Simulation summary

crystal & case & functional & remark & ¹⁷O quadrupole coupling constant (C_Q) [MHz] & EFG asymmetry parameter η \\
\hline
InGaZnO$_4$ in a low-density amorphous state at 5.24 g/cm³ & O atom (bonded to 1 In and 2 Ga; 3.59 Å from the defect) at interstitial H (charge -1; as a hydroxyl; nearest metals Ga at 2.3 Å, Zn at 2.6 Å, Ga at 2.7 Å, Ga at 3.0 Å and In at 3.6 Å) & DFT-r2SCAN & such values missed their lab check; a learned potential made the glass; metals trap two of the electrons, and in HSE06 such forms are almost never as stable as charge +1 & 4.96 & 0.50 \\